Simulation summary

r²SCAN run on Ag2Cu2PI (space group P4mm) finished: N(E) within ~0.2 eV of EF = 0.125 states/eV per atom
AM05 run on Ge3C (space group P3m1) finished: N(E) within ~0.2 eV of EF = 0.138 states/eV per atom
GGA-PBEsol run on CrTaS4 (space group Cmmm), +1.5% uniaxial strain along [010] finished: N(E) within ~0.2 eV of EF = 0.411 states/eV per atom, near-EF spin polarization = 43.48 %, maximum local spin moment = 2.419 μ_B, ΔE vs. the undeformed cell = 2.247 meV/atom, axial stress under uniaxial loading (tensile positive) = 2.665 GPa
GGA-PBEsol run on triniobium aluminide (space group Pm-3n), using the Nb3Pb cell parameters (remark: doubtful: the average over energy may be far from the value at the Fermi level itself, and can even change the other way) finished: N(E) within ~0.2 eV of EF = 1.734 states/eV per atom